| compound | space group | functional | calculated band gap Eg [eV] |
|---|---|---|---|
| SiGe2Sb4 | #11 | DFT-LDA | 0.0 |